Simulation summary

transition-state theory on r2SCAN+rVV10 predicts that an individual Nb atom on the (0001) surface of Mg (remark: this method missed its lab check on barriers; only a scale, as the barrier is under 3 kT) has a rate constant k_hop(25 °C) per path, easiest direction of 2.5e+11 s⁻¹, a rate constant k_hop(100 °C) per path, easiest direction of 3.5e+11 s⁻¹, a rate constant k_hop(250 °C) per path, easiest direction of 5.2e+11 s⁻¹ and a rate constant k_hop(400 °C) per path, easiest direction of 6.5e+11 s⁻¹.

transition-state theory on RPBE with r2SCAN+rVV10's prefactor gives a single Ir adatom on Ir(111) at an C coverage of 0.25 ML (remark: not checked against measurements; the added element's arrangement is assumed) a rate constant k_hop(25 °C) per path, easiest direction of 8.5e-15 s⁻¹, a rate constant k_hop(100 °C) per path, easiest direction of 2e-09 s⁻¹, a rate constant k_hop(250 °C) per path, easiest direction of 0.0027 s⁻¹ and a rate constant k_hop(400 °C) per path, easiest direction of 6.8 s⁻¹.

transition-state theory on rev-vdW-DF2 predicts that a single Ti adatom on θ-TaN(0001) where NH fills every position of the next N (remark: the same calculation in r2SCAN+rVV10 missed its lab check on barriers; it has partly or wholly broken a bond of the surface; an idealized termination) has a rate constant k_hop(25 °C) per path, easiest direction of 1.9e-15 s⁻¹, a rate constant k_hop(100 °C) per path, easiest direction of 6.9e-10 s⁻¹, a rate constant k_hop(250 °C) per path, easiest direction of 0.0015 s⁻¹ and a rate constant k_hop(400 °C) per path, easiest direction of 5.0 s⁻¹.

transition-state theory on PBEsol with r2SCAN+rVV10's prefactor predicts that a single Al adatom on Al(111) with Pd in a quarter of its top layer (remark: not checked against measurements; the added element's arrangement is assumed) has a rate constant k_hop(25 °C) per path, easiest direction of 0.56 s⁻¹, a rate constant k_hop(100 °C) per path, easiest direction of 240 s⁻¹, a rate constant k_hop(250 °C) per path, easiest direction of 250000 s⁻¹ and a rate constant k_hop(400 °C) per path, easiest direction of 1.2e+07 s⁻¹.

transition-state theory on r2SCAN+rVV10 gives a single Mn adatom on monolayer WSe2 under 1.5% of biaxial tension (remark: this method missed its lab check on barriers; only a scale, as the barrier is under 3 kT) a rate constant k_hop(400 °C) per path, easiest direction of 3.3e+11 s⁻¹.

transition-state theory on r2SCAN+rVV10 predicts that a single Au adatom on bare α-quartz SiO2(0001), closed by siloxane bridges (remark: this method missed its lab check on barriers; the prefactor is assumed, and may be tenfold off; only a scale, as the barrier is under 3 kT) has a rate constant k_hop(25 °C) per path, easiest direction of 7.9e+11 s⁻¹, a rate constant k_hop(100 °C) per path, easiest direction of 1.5e+12 s⁻¹, a rate constant k_hop(250 °C) per path, easiest direction of 3.4e+12 s⁻¹ and a rate constant k_hop(400 °C) per path, easiest direction of 5.6e+12 s⁻¹.

transition-state theory on RPBE with r2SCAN+rVV10's prefactor gives a single Co adatom on Ru(0001) with Au in a quarter of its top layer (remark: not checked against measurements; the added element's arrangement is assumed) a rate constant k_hop(25 °C) per path, easiest direction of 0.11 s⁻¹, a rate constant k_hop(100 °C) per path, easiest direction of 55 s⁻¹, a rate constant k_hop(250 °C) per path, easiest direction of 64000 s⁻¹ and a rate constant k_hop(400 °C) per path, easiest direction of 3.2e+06 s⁻¹.

transition-state theory on PBEsol with r2SCAN+rVV10's prefactor predicts that a single Re adatom on Cu(100) (remark: the same calculation in r2SCAN+rVV10 missed its lab check on barriers; functionals disagree on its spin) has a rate constant k_hop(25 °C) per path, easiest direction of 0.0014 s⁻¹, a rate constant k_hop(100 °C) per path, easiest direction of 1.6 s⁻¹, a rate constant k_hop(250 °C) per path, easiest direction of 5000 s⁻¹ and a rate constant k_hop(400 °C) per path, easiest direction of 430000 s⁻¹.

transition-state theory on PBEsol with r2SCAN+rVV10's prefactor predicts that an isolated Au adatom on Ta(110) under 1.5% biaxial tensile strain (remark: not checked against measurements) has a rate constant k_hop(25 °C) per path, easiest direction of 61000 s⁻¹, a rate constant k_hop(100 °C) per path, easiest direction of 1.6e+06 s⁻¹, a rate constant k_hop(250 °C) per path, easiest direction of 6.7e+07 s⁻¹ and a rate constant k_hop(400 °C) per path, easiest direction of 5.3e+08 s⁻¹.

transition-state theory on r2SCAN+rVV10 predicts that a single Ge adatom on diamond(111):H with every top C atom bearing one H (remark: this method missed its lab check on barriers; only a scale, as the barrier is under 3 kT) has a rate constant k_hop(25 °C) per path, easiest direction of 8.4e+10 s⁻¹, a rate constant k_hop(100 °C) per path, easiest direction of 1.4e+11 s⁻¹, a rate constant k_hop(250 °C) per path, easiest direction of 2.7e+11 s⁻¹ and a rate constant k_hop(400 °C) per path, easiest direction of 3.7e+11 s⁻¹.

transition-state theory on PBEsol predicts that a single Ru atom adsorbed on monolayer 1T-PtSe2 (remark: the same calculation in r2SCAN+rVV10 missed its lab check on barriers; the prefactor is assumed, and may be tenfold off) has a rate constant k_hop(25 °C) per path, easiest direction of 0.0014 s⁻¹, a rate constant k_hop(100 °C) per path, easiest direction of 2.5 s⁻¹, a rate constant k_hop(250 °C) per path, easiest direction of 13000 s⁻¹ and a rate constant k_hop(400 °C) per path, easiest direction of 1.7e+06 s⁻¹.

transition-state theory on RPBE with PBEsol's prefactor predicts that an individual Hf atom on the (100) surface of Mo (remark: the same calculation in r2SCAN+rVV10 missed its lab check on barriers; probably depends on the cell's size) has a rate constant k_hop(25 °C) per path, easiest direction of 0.00017 s⁻¹, a rate constant k_hop(100 °C) per path, easiest direction of 0.29 s⁻¹, a rate constant k_hop(250 °C) per path, easiest direction of 1400 s⁻¹ and a rate constant k_hop(400 °C) per path, easiest direction of 160000 s⁻¹.

transition-state theory on r2SCAN+rVV10 predicts that a Bi monomer on bare NiAl(110) (remark: this method missed its lab check on barriers) has a rate constant k_hop(25 °C) per path, easiest direction of 19000 s⁻¹, a rate constant k_hop(100 °C) per path, easiest direction of 770000 s⁻¹, a rate constant k_hop(250 °C) per path, easiest direction of 5.2e+07 s⁻¹ and a rate constant k_hop(400 °C) per path, easiest direction of 5.3e+08 s⁻¹.

transition-state theory on PBEsol gives an individual P atom on the (0001) surface of Zn (remark: the same calculation in r2SCAN+rVV10 missed its lab check on barriers; the prefactor is assumed, and may be tenfold off) a rate constant k_hop(25 °C) per path, easiest direction of 3.6e+08 s⁻¹, a rate constant k_hop(100 °C) per path, easiest direction of 3.2e+09 s⁻¹, a rate constant k_hop(250 °C) per path, easiest direction of 4.2e+10 s⁻¹ and a rate constant k_hop(400 °C) per path, easiest direction of 1.9e+11 s⁻¹.

transition-state theory on rev-vdW-DF2 predicts that a single Pd adatom on bare RuAl(110) (remark: the same calculation in r2SCAN+rVV10 missed its lab check on barriers) has a rate constant k_hop(25 °C) per path, easiest direction of 58000 s⁻¹, a rate constant k_hop(100 °C) per path, easiest direction of 1.9e+06 s⁻¹, a rate constant k_hop(250 °C) per path, easiest direction of 1.1e+08 s⁻¹ and a rate constant k_hop(400 °C) per path, easiest direction of 9.8e+08 s⁻¹.

transition-state theory on r2SCAN+rVV10 predicts that a B monomer on bare MgO(100) (remark: this method missed its lab check on barriers) has a rate constant k_hop(25 °C) per path, easiest direction of 1.5e-09 s⁻¹, a rate constant k_hop(100 °C) per path, easiest direction of 3.5e-05 s⁻¹, a rate constant k_hop(250 °C) per path, easiest direction of 3.5 s⁻¹ and a rate constant k_hop(400 °C) per path, easiest direction of 2100 s⁻¹.

transition-state theory on rev-vdW-DF2 with r2SCAN+rVV10's prefactor gives a single In atom adsorbed on Si(111) with a monolayer of Cl (one atop each top-layer Si atom) (remark: the same calculation in r2SCAN+rVV10 missed its lab check on barriers; only a scale, as the barrier is under 3 kT) a rate constant k_hop(250 °C) per path, easiest direction of 1.1e+11 s⁻¹ and a rate constant k_hop(400 °C) per path, easiest direction of 1.9e+11 s⁻¹.

transition-state theory on r2SCAN+rVV10 with RPBE's prefactor gives an isolated Au adatom on Co(0001) under 1.5% biaxial tensile strain (remark: not checked against measurements) a rate constant k_hop(25 °C) per path, easiest direction of 1.7e+10 s⁻¹ and a rate constant k_hop(100 °C) per path, easiest direction of 3.8e+10 s⁻¹.

transition-state theory on PBEsol with r2SCAN+rVV10's prefactor predicts that an Au monomer on bare InP(110) (remark: the same calculation in r2SCAN+rVV10 missed its lab check on barriers; the program warned about an electronic state) has a rate constant k_hop(25 °C) per path, easiest direction of 6.2e+10 s⁻¹.

transition-state theory on rev-vdW-DF2 with r2SCAN+rVV10's prefactor gives a single Ti adatom on 1L-MoTe2 (remark: the same calculation in r2SCAN+rVV10 missed its lab check on barriers; a closer site of lower spin may have been missed) a rate constant k_hop(25 °C) per path, easiest direction of 100000 s⁻¹, a rate constant k_hop(100 °C) per path, easiest direction of 3.6e+06 s⁻¹, a rate constant k_hop(250 °C) per path, easiest direction of 2.1e+08 s⁻¹ and a rate constant k_hop(400 °C) per path, easiest direction of 2.1e+09 s⁻¹.

transition-state theory on r2SCAN+rVV10 gives a single V atom adsorbed on monolayer MoSe2 (remark: this method missed its lab check on barriers) a rate constant k_hop(25 °C) per path, easiest direction of 4100 s⁻¹, a rate constant k_hop(100 °C) per path, easiest direction of 310000 s⁻¹, a rate constant k_hop(250 °C) per path, easiest direction of 4.2e+07 s⁻¹ and a rate constant k_hop(400 °C) per path, easiest direction of 6.5e+08 s⁻¹.

transition-state theory on PBEsol gives an individual Pt atom on the (0001) surface of Hf (remark: the same calculation in r2SCAN+rVV10 missed its lab check on barriers) a rate constant k_hop(25 °C) per path, easiest direction of 1.4e+06 s⁻¹, a rate constant k_hop(100 °C) per path, easiest direction of 2.4e+07 s⁻¹, a rate constant k_hop(250 °C) per path, easiest direction of 6.3e+08 s⁻¹ and a rate constant k_hop(400 °C) per path, easiest direction of 3.8e+09 s⁻¹.

transition-state theory on RPBE with PBEsol's prefactor gives a single Al adatom on Rh(111) under 3% of biaxial tension (remark: not checked against measurements; the program warned about an electronic state) a rate constant k_hop(25 °C) per path, easiest direction of 7.5e+08 s⁻¹, a rate constant k_hop(100 °C) per path, easiest direction of 4.3e+09 s⁻¹, a rate constant k_hop(250 °C) per path, easiest direction of 3.2e+10 s⁻¹ and a rate constant k_hop(400 °C) per path, easiest direction of 9.5e+10 s⁻¹.

transition-state theory on r2SCAN+rVV10 predicts that a single S adatom on bare CoSi2(111), ending in a Si-Co-Si trilayer (remark: this method missed its lab check on barriers) has a rate constant k_hop(25 °C) per path, easiest direction of 2.8e+08 s⁻¹, a rate constant k_hop(100 °C) per path, easiest direction of 1.9e+09 s⁻¹, a rate constant k_hop(250 °C) per path, easiest direction of 1.6e+10 s⁻¹ and a rate constant k_hop(400 °C) per path, easiest direction of 5.4e+10 s⁻¹.

transition-state theory on RPBE gives an adsorbed Mo monomer on compressively strained Ti(0001) (3%, biaxial) (remark: not checked against measurements; probably depends on the cell's size; functionals disagree on its spin; the clean slab's structure differs between functionals; the prefactor is assumed, and may be tenfold off; only a scale, as the barrier is under 3 kT) a rate constant k_hop(400 °C) per path, easiest direction of 9.2e+11 s⁻¹.

transition-state theory on RPBE with r2SCAN+rVV10's prefactor gives a Co monomer on bare TaC(100) (remark: the same calculation in r2SCAN+rVV10 missed its lab check on barriers; functionals disagree on its spin; only a scale, as the barrier is under 3 kT) a rate constant k_hop(250 °C) per path, easiest direction of 4.6e+10 s⁻¹ and a rate constant k_hop(400 °C) per path, easiest direction of 9e+10 s⁻¹.

transition-state theory on HSE06//r2SCAN+rVV10 with r2SCAN+rVV10's prefactor predicts that a single Ag atom adsorbed on monolayer 1T-SnS2 (remark: the same calculation in r2SCAN+rVV10 missed its lab check on barriers; the program warned about an electronic state; may depend on the cell and k-mesh) has a rate constant k_hop(25 °C) per path, easiest direction of 2.3e+08 s⁻¹, a rate constant k_hop(100 °C) per path, easiest direction of 1.4e+09 s⁻¹, a rate constant k_hop(250 °C) per path, easiest direction of 1.1e+10 s⁻¹ and a rate constant k_hop(400 °C) per path, easiest direction of 3.6e+10 s⁻¹.

transition-state theory on RPBE with r2SCAN+rVV10's prefactor predicts that an individual N atom on the (111) surface of Au (remark: the same calculation in r2SCAN+rVV10 missed its lab check on barriers) has a rate constant k_hop(25 °C) per path, easiest direction of 830 s⁻¹, a rate constant k_hop(100 °C) per path, easiest direction of 88000 s⁻¹, a rate constant k_hop(250 °C) per path, easiest direction of 1.8e+07 s⁻¹ and a rate constant k_hop(400 °C) per path, easiest direction of 3.4e+08 s⁻¹.

transition-state theory on r2SCAN+rVV10 gives a single Rh adatom on monolayer h-BN (remark: this method missed its lab check on barriers; only a scale, as the barrier is under 3 kT) a rate constant k_hop(25 °C) per path, easiest direction of 1.8e+11 s⁻¹, a rate constant k_hop(100 °C) per path, easiest direction of 2.6e+11 s⁻¹, a rate constant k_hop(250 °C) per path, easiest direction of 4.1e+11 s⁻¹ and a rate constant k_hop(400 °C) per path, easiest direction of 5.1e+11 s⁻¹.

transition-state theory on rev-vdW-DF2 with r2SCAN+rVV10's prefactor predicts that a single Pd adatom on NH-covered TiN(111) (θ_NH = 1 ML, occupying the next N layer's sites) (remark: the same calculation in r2SCAN+rVV10 missed its lab check on barriers; an idealized termination; only a scale, as the barrier is under 3 kT) has a rate constant k_hop(25 °C) per path, easiest direction of 4.5e+10 s⁻¹, a rate constant k_hop(100 °C) per path, easiest direction of 8e+10 s⁻¹, a rate constant k_hop(250 °C) per path, easiest direction of 1.5e+11 s⁻¹ and a rate constant k_hop(400 °C) per path, easiest direction of 2.2e+11 s⁻¹.

transition-state theory on rev-vdW-DF2 with r2SCAN+rVV10's prefactor predicts that an Ag monomer on bare InAs(110) (remark: the same calculation in r2SCAN+rVV10 missed its lab check on barriers) has a rate constant k_hop(25 °C) per path, easiest direction of 5.1e+09 s⁻¹, a rate constant k_hop(100 °C) per path, easiest direction of 1.6e+10 s⁻¹ and a rate constant k_hop(250 °C) per path, easiest direction of 5.8e+10 s⁻¹.

transition-state theory on PBEsol with r2SCAN+rVV10's prefactor predicts that a single Ru adatom on Ag(111) under 1.5% of biaxial tension (remark: not checked against measurements; only a scale, as the barrier is under 3 kT) has a rate constant k_hop(25 °C) per path, easiest direction of 4.1e+11 s⁻¹, a rate constant k_hop(100 °C) per path, easiest direction of 5.5e+11 s⁻¹, a rate constant k_hop(250 °C) per path, easiest direction of 7.5e+11 s⁻¹ and a rate constant k_hop(400 °C) per path, easiest direction of 9e+11 s⁻¹.